DFT results

LaSeS5 in P1 by HSE → computed least direct gap 1.98 eV, computed band gap with spin-orbit coupling 1.90 eV
Ba3Ti3O6(BO3)2 in No. 189 by HSE → computed least direct gap 4.15 eV